TiW2 in I4/mmm, (1 1 0) slab, film thickness 11.1 Å
functional: rev-vdW-DF2
remark: doubtful: it includes the strain energy of another functional's geometry
surface energy: 2.94 J/m2